amorphous InGaZnO4 of low density (4.75 g/cm³), In atom (bonded to 5 O at 2.05 to 2.27 Å), defect-free, quenched sample 1
functional: HSE06 on r2SCAN geometries
remark: such values missed their lab check, which had only other elements; a learned potential made the glass
quadrupole coupling constant C_Q of ¹¹⁵In: 219 MHz

GeCl4 adsorbed on the bare (0001) facet of Ru, coverage 0.99 per nm², reacted: split into GeCl (on Ru) and 3 × Cl (on Ru), 3 Ge-Cl bonds opened
functional: vdW-DF2
remark: the same calculation in r2SCAN+rVV10 missed its lab check
energy change on reactive adsorption of the gas-phase molecule (negative if exothermic): -4.42 eV

pristine copper (111) surface, one impact of a neutral 25 eV H atom, incidence along the surface normal, impact parameters of 0.71 Å and 1.90 Å with respect to two first-layer Cu atoms, surface temperature 0 K, depth counted downward from the top host atom
functional: r2SCAN molecular dynamics
remark: the slab is thin for this impact; one trajectory, not a mean; leaves out the loss to the electrons, which may be larger
projectile depth at 5.7 fs: 0.63 Å
projectile depth at 6.6 fs: 1.06 Å
projectile depth at 12 fs: 3.39 Å
projectile depth at 16.8 fs: 5.80 Å
projectile depth at 21.7 fs: 8.14 Å
projectile depth at 23.5 fs: 8.72 Å

4H-silicon carbide [P63mc], V_C-Si_C complex, 4H polytype, charge +1, spin 1/2, on the quasi-cubic site of C and the quasi-cubic site of C, about C1 symmetry, nucleus: Si with 3 C at 1.87 to 1.92 Å and 1 Si at 2.56 Å, 3.3 Å from the atom with the most spin
functional: PBEsol on HSE06 geometries
∫(ρ↑ − ρ↓) dV over the atom's Voronoi cell: 0.062 electrons